Calculated properties

| formula | system | method | remark | result |
|---|---|---|---|---|
| otherwise clean silicon (001)-(2×1) surface whose top atomic layer is germanium | reaction BCl* → B* + Cl* (decomposition of an adsorbed fragment; the group's Cl moves to a surface Ge atom that is three or more bonds from its site) bridging neighbouring atoms of two dimers in one row (Ge and Ge), 2.36 nm² cell | transition-state theory on HSE06-D3(BJ)//r2SCAN+rVV10 | r2SCAN+rVV10 missed its lab check on barriers; the surface rearranged as it relaxed | log10[k(400 °C)/s⁻¹] 2.5; log10[k(600 °C)/s⁻¹] 4.9; log10[k(800 °C)/s⁻¹] 6.5; log10[k(1000 °C)/s⁻¹] 7.5 |
| wurtzite AlN alloyed with Zn and Ti at 25% and 25% of the cation sites, respectively | stress-free, one quasi-random Al24Zn12Ti12N48 cell, single domain | r2SCAN+rVV10 | not checked against measurements | second-order elastic constant C11 312 GPa; second-order elastic constant C12 142 GPa; second-order elastic constant C13 127 GPa; second-order elastic constant C33 268 GPa; second-order elastic constant C44 86 GPa |
| amorphous InGaZnO4 cooled from the melt at 3 K/ps | O atom (bonded to 2 In and 2 Zn; 3.94 Å from the defect) at interstitial H (charge +1; as a hydroxyl; nearest metals Ga at 2.3 Å, In at 2.5 Å, In at 2.8 Å, In at 3.1 Å and Zn at 3.2 Å) | HSE06 on r2SCAN geometries | such values missed their lab check; a learned potential made the glass | ¹⁷O quadrupole coupling constant (C_Q) 1.99 MHz |
| the gas-phase reaction InHBr2 → InBr2 + H | - | a collision-limit estimate on PBE0-D3(BJ) | not checked against measurements | log10 of an upper bound on the high-pressure rate constant in s⁻¹ at 200 °C -12.3; log10 of an upper bound on the high-pressure rate constant in s⁻¹ at 300 °C -7.3; log10 of an upper bound on the high-pressure rate constant in s⁻¹ at 400 °C -3.7 |